Compound & Symmetry & Case & Functional & Remark & Result \\
\hline
wurtzite SiGe & P6$_{3}$mc & - & MACE-MPA-0 (machine-learned potential) & - & minimum optical phonon frequency ω$_{min}$ at the Γ point (imaginary modes negative) 91.38 cm-1 \\
Pb3S2Se & Immm & +1.5% uniaxial strain along [100], other dimensions held & DFT-PBEsol & - & minimum optical phonon frequency ω$_{min}$ at the Γ point (imaginary modes negative) 27.16 cm-1 \\
AlGaPN & Pm & - & MACE-MPA-0 (machine-learned potential) & - & minimum optical phonon frequency ω$_{min}$ at the Γ point (imaginary modes negative) 106.3 cm-1 \\
Cs2LiSbCl6 & P4/mmm & - & PET-OMat-S (machine-learned potential) & - & minimum optical phonon frequency ω$_{min}$ at the Γ point (imaginary modes negative) -117.6 cm-1 \\
TiTa$_{2}$Al$_{9}$ & Fmmm & +1.5% biaxial strain parallel to (001) & DFT-PBEsol & - & minimum optical phonon frequency ω$_{min}$ at the Γ point (imaginary modes negative) 96.05 cm-1 \\
CdSnO$_{3}$ & R32 & - & MACE-MPA-0 (machine-learned potential) & - & minimum optical phonon frequency ω$_{min}$ at the Γ point (imaginary modes negative) 74.99 cm-1 \\
Si5Ge3 & P-43m & at 1 GPa & PBE+D2 & - & minimum optical phonon frequency ω$_{min}$ at the Γ point (imaginary modes negative) 91.01 cm-1 \\
TaRuCo$_{2}$ & P4/mmm & - & PET-OMat-S (machine-learned potential) & - & minimum optical phonon frequency ω$_{min}$ at the Γ point (imaginary modes negative) 135.8 cm-1 \\
LiZr$_{2}$NiIn & Cmmm & - & DFT-PBE & - & minimum optical phonon frequency ω$_{min}$ at the Γ point (imaginary modes negative) 82.12 cm-1 \\
AlB$_{2}$N$_{2}$P & Cm & [001] axis strained uniaxially by -1% & PBE+D3(BJ) & - & minimum optical phonon frequency ω$_{min}$ at the Γ point (imaginary modes negative) 179.8 cm-1; mean electronic dielectric constant ε$_{∞}$ 5.977; direction-averaged n(0) 2.445 \\
InGaAl2N4 & I-4 & +2.4% uniaxial strain along [100] & r2SCAN+D3(BJ)-ATM & - & minimum optical phonon frequency ω$_{min}$ at the Γ point (imaginary modes negative) 183.3 cm-1; mean electronic dielectric constant ε$_{∞}$ 5.200; direction-averaged n(0) 2.280 \\
Ru$_{2}$PtNiGe$_{4}$ & Pm & - & MACE-MPA-0+D3(BJ) (machine-learned potential) & - & minimum optical phonon frequency ω$_{min}$ at the Γ point (imaginary modes negative) 86.99 cm-1 \\
HgCdSTe & R3m & - & Stillinger-Weber (force field) & - & minimum optical phonon frequency ω$_{min}$ at the Γ point (imaginary modes negative) 55.76 cm-1 \\
KScO$_{2}$ & R-3m & [1-100] axis strained uniaxially by -1.5% & DFT-PBEsol & - & minimum optical phonon frequency ω$_{min}$ at the Γ point (imaginary modes negative) 127.1 cm-1 \\
NbOI2 & C2 & -3% uniaxial strain along [001] & MACE-MPA-0+D3(BJ) (machine-learned potential) & - & minimum optical phonon frequency ω$_{min}$ at the Γ point (imaginary modes negative) 44.21 cm-1 \\
Sc2GaAlO6 & Cm & - & MACE-MPA-0 (machine-learned potential) & - & minimum optical phonon frequency ω$_{min}$ at the Γ point (imaginary modes negative) 108.8 cm-1 \\
AgFeC$_{2}$O$_{6}$ & R-3 & uniaxial ε_[0001] = -3%, ε$_{⊥}$ = 0 & DFT-PBE & not the ground state & minimum optical phonon frequency ω$_{min}$ at the Γ point (imaginary modes negative) 104.2 cm-1 \\
Cs2PtI3F3 & Fmm2 & - & PET-MAD-S 1.6 (machine-learned potential) & - & minimum optical phonon frequency ω$_{min}$ at the Γ point (imaginary modes negative) -29.82 cm-1 \\
ZrS$_{2}$ & - & 2D sheet, +2% equibiaxial in-plane strain & MACE-MPA-0 (machine-learned potential) & - & minimum optical phonon frequency ω$_{min}$ at the Γ point (imaginary modes negative) 148.5 cm-1 \\
cubic BaZrO3 & Pm-3m & - & DFT-PBE & - & minimum optical phonon frequency ω$_{min}$ at the Γ point (imaginary modes negative) 98.38 cm-1 \\
YbMg2SbBi & P3m1 & -2.25% uniaxial strain along [0001], other dimensions held & DFT-PBE & - & minimum optical phonon frequency ω$_{min}$ at the Γ point (imaginary modes negative) 65.35 cm-1 \\
CaF2-type CoSi$_{2}$ & - & -1.5% biaxial strain parallel to (110) & GFN1-xTB (tight binding) & - & minimum optical phonon frequency ω$_{min}$ at the Γ point (imaginary modes negative) 306.5 cm-1 \\
TaWN$_{2}$ & Pmm2 & +3% biaxial strain parallel to (010) & vdW-DF2 & - & minimum optical phonon frequency ω$_{min}$ at the Γ point (imaginary modes negative) 76.47 cm-1 \\
Ga2AlSb3 & I-4m2 & -1% biaxial strain in the (001) plane & DFT-PBEsol & - & minimum optical phonon frequency ω$_{min}$ at the Γ point (imaginary modes negative) 47.88 cm-1 \\